DFT results

1. monoclinic ZnGaInO4 (P2/m), defect pair of Mg replacing Zn and interstitial O (Mg_Zn–O_i), Ga and Zn ordered in rows, charge +1, spin 1/2, about Cs symmetry, nucleus: Ga with 5 O at 1.86 to 2.21 Å, 3.57 Å from the atom with the most spin, mean of 2 alike: HSE CQ(⁶⁹Ga) 16.1 MHz, EFG asymmetry parameter η 0.12, Voronoi atomic spin population ρ -0.001 electrons
2. wurtzite GaN, Mn replacing Ga (MnGa), charge 0, spin 2, about C3v symmetry, nucleus: Ga with 4 N at 1.95 to 1.96 Å, 3.17 Å from the atom with the most spin, mean of 3 alike: PBEsol on HSE06 geometries CQ(⁶⁹Ga) 4.09 MHz, Voronoi atomic spin population ρ 0.005 electrons